Computed values

Calculations on Zn2AsBr (space group R-3m) with PBE yield a density of states within about 0.2 eV of the Fermi level of 0.201 states/eV per atom, a mean Fermi velocity of 7.036 10⁵ m/s, an elastic constant C11 of 75.59 GPa, an elastic constant C12 of 55.96 GPa, an elastic constant C13 of 38.35 GPa and an elastic constant C33 of 93.51 GPa.